First-principles data

Within transition-state theory on r2SCAN+rVV10 (no better than guessing on published processes), the initial uptake of MoOCl4 after the inhibitor butylphosphonic acid (100 Pa; a full layer wherever it stays) on bare TiN(100) versus amorphous SiO2 with 4.1 OH per nm² (precursor partial pressure 10 Pa) (remark: this method missed its lab check on sticking probabilities; first steps on ideal surfaces, not a film's selectivity; one patch of a glass that a learned potential made; the limits are for a further step that takes 1 s or no time; the slab has a lower form; this approach missed its lab check on selectivity; uptake on SiO2 is rough; uptake on TiN(100) is rough) is found to have a lower limit of log10 of the uptake rate on TiN(100) over that on SiO2 (250 °C) of -44.1 and a upper limit of log10 of the uptake rate on TiN(100) over that on SiO2 (250 °C) of 6.7.